formula; symmetry; case; functional; remark; ΔHf [eV/atom]
PbHg4S5; I-4m2; -; hybrid DFT (HSE06); -; -0.2
Y3NbO7; Pnma; -; DFT-LDA; doubtful: it includes the strain energy of another functional's geometry; -3.8
Ti3TaAl2N2; P-3m1; P-3m1-type order, 0% pairs of dissimilar atoms; DFT (PBEsol); -; -1.2
GeSi6C6Sn; R3m; -; SevenNet-0 (machine-learned potential); -; 0.1
In2Al4PSb5; P3m1; -; vdW-DF-cx; doubtful: it includes the strain energy of another functional's geometry; -0.1
PtAu5; C2/m; -; DFT (r2SCAN); -; 0.0
Mn3Co4Ga; I4/mmm; -; DFT (PBEsol); -; -0.1
AgCuIn; P-6m2; -; DFT (PBEsol); -; 0.1
PtAu15; P-6m2; -; SevenNet-l3i5 (machine-learned potential); -; 0.0
Ge2ZrF8; C2/m; -; mBEEF; doubtful: it includes the strain energy of another functional's geometry; -3.0
MgLaFe2Sb2; P-3m1; -; MS0; doubtful; -0.4
Co2PdSe4; P-1; atomic ordering with P-1 symmetry; SOGGA; doubtful: it includes the strain energy of another functional's geometry; -0.3
Fe6Si; R-3m; -; DFT (PBEsol); -; -0.2
ZrTi3B2; P1; P1-type order, 41% pairs of dissimilar atoms; DFT (PBEsol); -; -0.5
Ag3TlTiS4; P-43m; -; BLYP; -; -0.7
TiNbF6; Fm-3m; -; DFT-LDA; doubtful: it includes the strain energy of another functional's geometry; -3.2
Fe2CoAlC; P4/mmm; -; DFT-LDA; doubtful; -0.3
BaAu3Cu2; P6/mmm; -; MACE-MPA-0 (machine-learned potential); -; -0.3
CsLi3Ta4Se12; Im-3; -; MACE-MPA-0 (machine-learned potential); -; -0.7
BaMgCdGa2; F222; -; PET-OMat-S (machine-learned potential); -; -0.4
Cr2Ni3; I4/mmm; -; DFT (r2SCAN); -; 0.2
Hf3TiP4; P-3m1; -; PET-OMAD-S (machine-learned potential); -; -1.3
Li2BeSiTe4; Ama2; -; DFT (PBEsol); -; -0.3
Na4Y2ScInTe8; C2/m; -; r2SCAN-L; doubtful: it includes the strain energy of another functional's geometry; -1.3
Sr3NbFe2O9; P-3m1; -; OFR2; -; -2.5
BaPt2Sb2; I4/mmm; -; hybrid DFT (HSE06); doubtful: it includes the strain energy of another functional's geometry; -0.9
WRu; Pmma; -; hybrid DFT (HSE06); -; 0.1
B5N2P2Sb; R3m; -; mBEEF; doubtful: it includes the strain energy of another functional's geometry; 0.2
Mg5Sc3; Cmmm; -; DFT (PBEsol); -; 0.0
MgPb3Se2Te2; Cmmm; -; DFT (r2SCAN); -; -0.7
Ru3PtAl4; Pmmm; -; DFT (r2SCAN); -; -0.9
W2Sn3S3Se7; P3m1; -; hybrid DFT (HSE06); doubtful: it includes the strain energy of another functional's geometry; -0.3